formula & symmetry & system & method & remark & result \\
\hline
LuTaSe4 & P2/c & - & rev-vdW-DF2 & - & volume 24.3 A^3/atom \\
HfPdIn2 & P4/mmm & - & r2SCAN+SOC & - & D(E) averaged from about 0.2 eV below to about 0.2 eV above EF 0.349 states/eV per atom; Fermi-surface average of vF 6.517 10⁵ m/s \\
YPbO2Cl & I4mm & - & HSE06 & - & calculated VBM–CBM gap 4.28 eV \\
Ga4In2N2SbAs3 & P1 & - & PBEsol & - & ΔEf -0.16 eV atom⁻¹ \\
CaTiCu2 & P4/mmm & - & MS2 & doubtful: it includes the strain energy of another functional's geometry & ΔEf 0.02 eV atom⁻¹ \\
AgCuZn4 & P4/mmm & - & PBEsol & - & calculated VBM–CBM gap 0.00 eV \\
ordered Mg0.25Cd0.75S & P-43m & -1.6% (001) biaxial strain & r2SCAN & - & lowest optical phonon frequency at Γ (imaginary shown as negative) 53.03 cm^-1 \\
PdGe2 & Pnnm & - & PBEsol & - & volume 17.3 A^3/atom \\
Ge4As3PSe4 & P1 & - & rVV10 & - & ΔEf -0.08 eV atom⁻¹ \\
Lu2ScCo3C6 & C2 & - & PBEsol & - & compression modulus 193 GPa \\
Ba2AgCu & R3m & -2% biaxial strain in the (11-20) plane & r2SCAN & - & lowest optical phonon frequency at Γ (imaginary shown as negative) 44.14 cm^-1 \\
sulfur trioxide & P21/c & +2% (010) biaxial strain & rVV10 & without LO-TO splitting & maximum zone-center phonon frequency (no LO-TO splitting) 1427 cm^-1 \\
BaSrLaRuO6 & R3 & +3% uniaxial deformation along [11-20], cell otherwise fixed & HSE06 & not the ground state; without LO-TO splitting & maximum zone-center phonon frequency (no LO-TO splitting) 723 cm^-1 \\
BaCaBeN2 & Cmcm & - & PET-OMAD-S (machine-learned potential) & - & ω_max(Γ) of the simulation cell 1211 cm^-1 \\
scandium disilicide & Cmcm & - & HSE06 & - & D(E) averaged from about 0.2 eV below to about 0.2 eV above EF 0.297 states/eV per atom \\
Y2Co4AlGa3 & Amm2 & - & r2SCAN & - & ΔEf -0.36 eV atom⁻¹ \\
TiAu4 & I4/m & ε_[100] = -0.75%, uniaxial & EAM (force field) & without LO-TO splitting & maximum zone-center phonon frequency (no LO-TO splitting) 189 cm^-1 \\
anti-CdI2-type Ti2O & P-3m1 & -1% uniaxial strain along [1-100] & HISS & - & calculated VBM–CBM gap 0.00 eV \\
NaYRuH6 & F-43m & - & PBE0 & - & compression modulus 72 GPa \\
MgAl2Se4 & P-42m & - & r2SCAN & - & volume 25.3 A^3/atom \\
Hf3NbC2N2 & P4mm & - & MACE-MPA-0 (machine-learned potential) & - & ΔEf -1.26 eV atom⁻¹ \\
YHBrI & P63mc & external pressure of 2 GPa & HSE06+D3 & - & relative volume variation -8.007 % \\
CsGaAsH & P3m1 & - & PBEsol & - & conduction-band effective mass 0.08 m_0 \\
RbKCsRhH6 & P3m1 & - & PET-OMAD-S (machine-learned potential) & - & ΔEf -0.34 eV atom⁻¹ \\
InGa5As6 & P31m & - & GFN1-xTB (tight binding) & - & longitudinal acoustic velocity (polycrystalline average) 4.255 km/s; polycrystalline shear wave velocity 2.239 km/s; Debye characteristic temperature from elastic data 257.9 K \\
TaCoNi & Imma & - & EAM (force field) & - & volume 12.8 A^3/atom \\
Ru2CuAl3 & Cmmm & - & OFR2 & - & ΔEf -0.60 eV atom⁻¹ \\
ordered Hf1.5Ti0.5Pd & P4mm & (001) plane strained biaxially by -2.4%, remaining dimensions unchanged & HSE06 & - & calculated VBM–CBM gap 0.00 eV \\
B2AsBi & P-4m2 & - & PBEsol & - & C33 201.1 GPa; C44 100.2 GPa; ν (Hill average) 0.181; longitudinal acoustic velocity (polycrystalline average) 5.405 km/s; polycrystalline shear wave velocity 3.374 km/s; Debye characteristic temperature from elastic data 433.2 K \\
Nb5Cr & Cmmm & - & PET-OMat-S (machine-learned potential) & - & volume 17.2 A^3/atom \\
YCrF6 & R-3 & - & HSE06 & - & magnetic moment 0.38 μ_B/atom \\
SrMgAuSi2 & F222 & - & PBEsol & - & D(E) averaged from about 0.4 eV below to about 0.4 eV above EF 0.234 states/eV per atom \\